r²SCAN run on Ru2Sc3Zn in #123 finished: interband ε2 at 3 eV = 12, interband ε2 at 5 eV = 11
r²SCAN run on Ga2Ir2La in #129 finished: interband ε2 at 0.5 eV = 44, interband ε2 at 0.75 eV = 38, interband ε2 at 1 eV = 23, interband ε2 at 1.25 eV = 22, interband ε2 at 1.5 eV = 29, interband ε2 at 2 eV = 22